First-principles data

Compound; Case; Theory; Remark; Average formation energy per adsorbate at a coverage of 0.8 nm⁻², relative to gas-phase CH₄ and H₂ [eV]; Average formation energy per adsorbate at a coverage of 1.7 nm⁻², relative to gas-phase CH₄ and H₂ [eV]; Average formation energy per adsorbate at a coverage of 2.5 nm⁻², relative to gas-phase CH₄ and H₂ [eV]; Average formation energy per adsorbate at a coverage of 3.4 nm⁻², relative to gas-phase CH₄ and H₂ [eV]
Ir(100) bearing a Cp adlayer; surface cell area 1.19 nm²; r2SCAN+rVV10//rev-vdW-DF2; not checked against measurements; 3.26; 3.32; 3.45; 3.51